Computed values

1. initially unpassivated aluminum (111) surface with oxygen adsorbed to an areal density of 3.6 atoms/nm², 0.83 nm² cell: r2SCAN+rVV10 (remark: from a provisional projection) average O-Al ICOHP for added O at an fcc hollow site bonded to 3 Al -5.18 eV, bond order (ICOBI) averaged over the bonds from added O in a face-centred cubic (fcc) hollow to its 3 Al neighbours 0.50